First-principles data

Formula; System; Functional; Remark; Result
OH-terminated amorphous SiO2 (4.1 OH nm⁻²); "reaction O-H* + HfCp2Me2 → O-Hf(C5H5)2Me* + CH4 (HfCp2Me2 = bis(cyclopentadienyl)dimethylhafnium) at a full inhibitor layer of trimethoxy(propyl)silane (bound by Si(nPr)(OMe)3 + H* → SiC5H13O2* + CH4O; 2.8 per nm²), 1.45 nm² supercell, gas pressure 10 Pa"; transition-state theory on r2SCAN+rVV10; "not checked against measurements; from a constrained structure, not a true saddle; one patch of a glass that a learned potential made; the final products' energy is unknown; the slab has a lower form; with estimated vibrations"; "log₁₀ of the net reaction rate per surface site (s⁻¹) at 150 °C, side reactions ignored -49.8; log₁₀ of the net reaction rate per surface site (s⁻¹) at 250 °C, side reactions ignored -40.7; log₁₀ of the net reaction rate per surface site (s⁻¹) at 350 °C, side reactions ignored -34.4"
regular Si-Si bond with added H near the interface of Si4O5N2 on Si(001); distance from interface 1 into the Si: 1.0 Å; HISS; "one site in one model; shallow levels aren't counted; the passivant doesn't stay bonded at the defect; the defect moves or rebonds away from this site"; "q(EF = E_VBM), Si 1 e; q at EF = E_CBM of Si 0.00 e"